DFT results

We ran r2SCAN meta-GGA on orthorhombic ordered ScCo2Mg0.5Zn0.5 in Amm2, no. 38 and found that its electronic density of states near the Fermi level (within about 0.2 eV) is 0.588 states/eV per atom.

We ran GGA-PBEsol on tetragonal ZnPd6Ta in P4/mmm, no. 123 (at 6 GPa) (remark: doubtful) and found that its electronic density of states near the Fermi level (within about 0.2 eV) is 0.418 states/eV per atom.

When monoclinic IrCd2O4 in P2/m, no. 10 (on the lattice of Mn2IrO4) is calculated with optB88-vdW, the electronic density of states near the Fermi level (within about 0.2 eV) is 0.606 states/eV per atom, the spin polarization near EF is -32.71 % and the largest single-site spin moment (m_max) is 0.352 μ_B.

We ran GGA-PBEsol on CoPd3Ni3 in R3m and found that its electronic density of states near the Fermi level (within about 0.2 eV) is 1.433 states/eV per atom, its spin polarization near EF is -65.74 % and its largest single-site spin moment (m_max) is 1.819 μ_B.

We ran HSEsol on orthorhombic In3Se in Imm2, no. 44 (on the lattice of In3Te) and found that its electronic density of states near the Fermi level (within about 0.2 eV) is 0.265 states/eV per atom and its Fermi-surface average of vF is 9.793 10⁵ m/s.

When WCo2Zn in P4/mmm is calculated with r²SCAN-L, the electronic density of states near the Fermi level (within about 0.2 eV) is 0.703 states/eV per atom and the Fermi-surface average of vF is 4.108 10⁵ m/s.

We ran GGA-PBEsol on tetragonal ZnCoTi6 in I4/mmm, no. 139 and found that its electronic density of states near the Fermi level (within about 0.2 eV) is 1.054 states/eV per atom, its spin polarization near EF is 5.33 % and its largest single-site spin moment (m_max) is 0.750 μ_B.

We ran SOGGA on trigonal Al2FeV3C2 in P3m1, no. 156 (+2% biaxial strain in the (0001) plane, other dimensions held) and found that its electronic density of states near the Fermi level (within about 0.2 eV) is 0.505 states/eV per atom, its spin polarization near EF is -25.76 % and its largest single-site spin moment (m_max) is 1.619 μ_B.

When AgIn5 in Cmmm (+1.6% biaxial strain in the (100) plane, other dimensions held) is calculated with vdW-DF-cx, the electronic density of states near the Fermi level (within about 0.2 eV) is 0.449 states/eV per atom.

We ran OFR2 on cubic AgPd2Hg in Fm-3m, no. 225 and found that its electronic density of states near the Fermi level (within about 0.2 eV) is 0.268 states/eV per atom and its Fermi-surface average of vF is 7.919 10⁵ m/s.

When trigonal SnInCuCo3 in P3m1, no. 156 is calculated with GGA-PBEsol, the electronic density of states near the Fermi level (within about 0.2 eV) is 0.644 states/eV per atom.

We ran SCAN+rVV10 on cubic VCaO3 and found that its electronic density of states near the Fermi level (within about 0.2 eV) is 0.307 states/eV per atom, its spin polarization near EF is 67.07 % and its largest single-site spin moment (m_max) is 0.950 μ_B.

When TaCo4Cu in F-43m is calculated with GGA-PBEsol, the electronic density of states near the Fermi level (within about 0.2 eV) is 1.341 states/eV per atom, the spin polarization near EF is -53.23 %, the VRH shear modulus G is 102.1 GPa, the Hill Young's modulus EH is 268.8 GPa, the elastic stiffness c11 is 366.3 GPa and the elastic stiffness c12 is 181.6 GPa.

We ran PBEsol+SOC on EuAg2Si2 in I4/mmm (-1.6% biaxial strain in the (110) plane) and found that its electronic density of states near the Fermi level (within about 0.2 eV) is 1.118 states/eV per atom, its largest single-site spin moment (m_max) is 6.397 μ_B and its highest atom-resolved orbital moment mL in absolute value is 0.511 μ_B.

We ran DFT-LDA on BaCaCu2As2 in P-3m1 and found that its electronic density of states near the Fermi level (within about 0.2 eV) is 0.148 states/eV per atom.

When Cd5Se4Te in I4/mmm is calculated with DFT-LDA, the electronic density of states near the Fermi level (within about 0.2 eV) is 0.317 states/eV per atom.

We ran LDA (VWN) on Nb2SSe3 in P3m1 and found that its electronic density of states near the Fermi level (within about 0.2 eV) is 0.962 states/eV per atom.

We ran WC on CrNi5Cu2 in I4/mmm and found that its electronic density of states near the Fermi level (within about 0.2 eV) is 1.177 states/eV per atom, its spin polarization near EF is 28.47 % and its largest single-site spin moment (m_max) is 1.375 μ_B.

We ran GGA-PBEsol on tetragonal Ga4Sc2Er in I4/mmm, no. 139 (remark: doubtful) and found that its electronic density of states near the Fermi level (within about 0.2 eV) is 1.577 states/eV per atom and its spin polarization near EF is -54.94 %.

When cubic CoFeTaTi in F-43m, no. 216 (-3% biaxial strain in the (001) plane) is calculated with DFT-LDA, the electronic density of states near the Fermi level (within about 0.2 eV) is 1.190 states/eV per atom, the Fermi-surface average of vF is 2.836 10⁵ m/s, the spin polarization near EF is 1.25 %, the largest single-site spin moment (m_max) is 0.325 μ_B, the energy difference ΔE with respect to the unstrained lattice is 6.771 meV atom⁻¹ and the half-trace of the in-plane stress tensor (compression negative) is -2.948 GPa.

When rhombohedral Mo3V3Si2 in R32, no. 155 is calculated with SCAN, the electronic density of states near the Fermi level (within about 0.2 eV) is 0.391 states/eV per atom.

When La2Li3AlGa4 in P-4m2 is calculated with HSE06 hybrid DFT, the electronic density of states near the Fermi level (within about 0.2 eV) is 0.413 states/eV per atom.

When orthorhombic Al2SnCo in Cmcm, no. 63 is calculated with GGA-PBEsol, the electronic density of states near the Fermi level (within about 0.2 eV) is 0.430 states/eV per atom, the VRH shear modulus G is 53.21 GPa, the Hill Young's modulus EH is 138.2 GPa, the ν (Hill average) is 0.299, the longitudinal sound velocity vl (polycrystalline) is 5.516 km s⁻¹ and the polycrystalline shear wave velocity is 2.956 km s⁻¹.

When TaCu2 in Fd-3m (+0.8% biaxial strain in the (110) plane) is calculated with GGA-PBEsol, the electronic density of states near the Fermi level (within about 0.2 eV) is 1.735 states/eV per atom, the energy difference ΔE with respect to the unstrained lattice is 1.351 meV atom⁻¹ and the half-trace of the in-plane stress tensor (compression negative) is 2.072 GPa.